Crystal, Space group, Functional, Result
orthorhombic yttrium scandium silicide (YSc2Si4), Immm, r²SCAN, elastic tensor component C44 57.4 GPa; elastic tensor component C55 51.2 GPa; elastic tensor component C66 97.0 GPa
C9H18F3O3STe2, P-1, r²SCAN+rVV10, ΔE_hull 188 meV atom⁻¹; atomisation energy per atom 4.09 eV/atom; density 2.33 g/cm³; formation energy with SOC -0.460 eV/atom
C14H10O8, C2/c, r²SCAN+rVV10, energy separation ΔE to the next valence band 0.08 eV
tetragonal ordered Hf0.5Zr2Ti0.5Si2, P4/m, r²SCAN, absolute local spin moment on Ti including SOC 0.83 μB